Task: estimate the ωB97M-V//ωB97X-D3(BJ) result for the gas-phase dissociation GaMe3(OMe2)⁺ → GaMe3⁺ + Me2O (remark: not checked against measurements).
Answer: ΔE of dissociation at 0 K 1.33 eV

Q: What does ωB97M-V//ωB97X-D3(BJ) give for the gas-phase fragmentation pathway [CCl]⁻ → [Cl]⁻ + C (remark: not checked against measurements)?
A: The ΔE of dissociation at 0 K is 1.76 eV.

Task: estimate the ωB97M-V//ωB97X-D3(BJ) result for removal of one neutral bromine atom from TeBr3⁺ in vacuum to leave TeBr2⁺ (remark: not checked against measurements).
Answer: ΔE of dissociation at 0 K 1.97 eV

Task: estimate the ωB97M-V//ωB97X-D3(BJ) result for the gas-phase dissociation Hthd⁺ → (CH3)3CCCHC(O)C(CH3)3⁺ + OH (parent molecule: 2,2,6,6-tetramethyl-3,5-heptanedione (enol)) (remark: not checked against measurements).
Answer: ΔE of dissociation at 0 K 3.72 eV